The (101) surface of RuPt5Pd4 (P4/mmm) (10.8 Å film) was studied in r2SCAN, where its mean nearest-neighbour (NN) spacing equals 2.670 Å, its slab thickness between the outermost nuclei equals 10.34 Å and its smallest interatomic separation equals 2.572 Å.
Se substituting for S in RaS2 (C2/c) (1 in 16) was studied in B1WC, where its calculated widest DOS gap near the Fermi level EF equals 2.657 eV and its calculated electronic gap between occupied and empty levels equals 2.657 eV.
The point defect Au(In)⁰ in CrAu6In (P4/mmm, No. 123) (32-atom cell, from the pure elements) was studied in r²SCAN+rVV10 (remark: not the ground state), where its defect formation energy equals 0.38 eV.
Within HISS, the (10-11) surface plane of Au4Zn (R-3m, No. 166) (7.5 Å film) is found to have a density of states within about 0.2 eV of the Fermi energy of 0.278 states/eV per atom.
A nanosheet of AsP3 was studied in HSE06, where its calculated widest DOS gap near the Fermi level EF equals 2.609 eV and its calculated electronic gap between occupied and empty levels equals 2.609 eV.
Within GAM, AgNb3O8 (Cm, No. 8) is found to have a mean high-frequency relative permittivity of 5.016 and a directionally averaged long-wavelength refractive index of 2.240.
The point defect Fe(Ni) in Mg4NiO5 (C2/m, No. 12) (1 in 5) was studied in vdW-DF-cx, where its total spin moment per cell equals 12 μB and its maximum site-projected spin moment equals 3.577 μB.
Within rMS-RPBEl, the point defect Ca(i)⁰ in Ca2Rh3NiGa4 (P-4m2, No. 115) (30-atom cell) is found to have a density of states within about 0.4 eV of the Fermi energy of 0.415 states/eV per atom.
TiPtIn (P-62m, No. 189) was studied in PBEsol, where its formation energy from the elements equals -0.61 eV per atom.
The (100) surface plane of Hf2Nb3TiC6 (C2/m, No. 12) (4.8 Å film) was studied in vdW-DF-C09, where its calculated electronic band gap equals 0.00 eV.
Within HSE06, the (100) surface plane of SrLa2S2F4 (I4/mmm, No. 139) (8.0 Å film) is found to have a calculated direct band gap of 3.634 eV.
The point defect Ca(Se)⁰ (next to 3 Ca and 3 La) in Ca3La5Se8 (R-3m, No. 166) (32-atom cell, from the pure elements) was studied in r2SCAN, where its defect formation energy equals 7.42 eV.
The (001) surface plane of NiCuAl (Cmcm, No. 63) (5.7 Å film) was studied in r2SCAN, where its calculated electronic band gap equals 0.00 eV.
Within r2SCAN, the (100) surface plane of MgHfBi (P4/nmm, No. 129) (10.8 Å film) is found to have a work function of 3.98 eV.
Within PBEsol, a neutral Pt-on-Mg antisite (10-fold site) in Mg4YPt5 (P4/mmm) (40-atom cell) is found to have a density of states within about 0.4 eV of the Fermi energy of 0.340 states/eV per atom.
Re substituting for Nb (site 1 of 2) in NbSe2 (P63/mmc) (1 in 12) was studied in HSE06+D3(BJ) (remark: doubtful: a reported test of magnetic order or of stability may not show what is said of it), where its density of states within about 0.4 eV of the Fermi energy equals 0.446 states/eV per atom.
The (11-20) surface plane of Co2Pd2Ni (R3m, No. 160) (7.8 Å film) was studied in PBEsol, where its work function equals 4.69 eV.
Ti4Ru (R-3m) was studied in r²SCAN+D3(BJ), where its density of states within about 0.2 eV of the Fermi energy equals 0.881 states/eV per atom.
Within PBEsol, LiMg2Ni3H9 (P-3m1, No. 164) is found to have a density of states within about 0.4 eV of the Fermi energy of 0.134 states/eV per atom and an energy relative to the composition-weighted average of LiNiH3 and MgNiH3 in their Pm-3m forms of -21.57 meV per atom.
SrCaGa2 (Amm2) was studied in LDA (remark: doubtful: it includes the strain energy of another functional's geometry), where its formation energy from the elements equals -0.51 eV per atom.
Within PBEsol, the (110) surface plane of Hf3Zr2C5 (I4/mmm, No. 139) (6.9 Å film) is found to have a density of states within about 0.2 eV of the Fermi energy of 0.189 states/eV per atom.
BeZnMg6S8 (Amm2, No. 38) was studied in LDA (remark: doubtful), where its harmonic mean of the directional hole effective masses equals 0.575 m₀.
Within r²SCAN+D3(BJ), a nanosheet of SbGaTe3 (P21/m, No. 11) (1 layer) is found to have an energy of cleavage of 0.27 J m⁻².
Zr3N (P-31c, No. 163) was studied in vdW-DF3-opt1, where its density of states within about 0.4 eV of the Fermi energy equals 0.846 states/eV per atom.
Within MACE-MPA-0 (machine-learned potential), CsO3 (P21/c, No. 14) is found to have a mean atomic volume of 23.3 Å³ per atom.
A neutral Y vacancy in Ba3YSb3 (C2/c) (28-atom cell, from the pure elements) was studied in r2SCAN, where its defect formation energy equals 4.49 eV.
Within SOGGA, LaY5Bi6 (C2/m, No. 12) is found to have a calculated electronic band gap of 0.00 eV.
The (11-20) surface plane of VTi3C3N (R3m, No. 160) (4.5 Å film) was studied in LDA (remark: doubtful: it includes the strain energy of another functional's geometry), where its surface energy γ equals 4.00 J m⁻².
Ti substituting for Sn in CoSn2 (I4/mcm) (1 in 16) was studied in r2SCAN, where its a equals 6.274 Å, its lattice parameter c equals 5.416 Å, its doped-site bond distance d_avg, averaged over the 15 nearest neighbours equals 3.090 Å and its volume change per atom equals -1.371 %.
Within LDA, Zr3RuRh2 (P4/mmm) is found to have a density of states within about 0.4 eV of the Fermi energy of 0.813 states/eV per atom.
Within r²SCAN+D3(BJ), a nanosheet of NbSn2PtS8 (P2/m, No. 10) (2 layers) (remark: doubtful) is found to have a work function of 5.67 eV.
Within PBEsol, the (101) surface plane of SrRh2Sn2 (I4/mmm, No. 139) (4.1 Å film) (remark: doubtful) is found to have a density of states within about 0.2 eV of the Fermi energy of 0.741 states/eV per atom.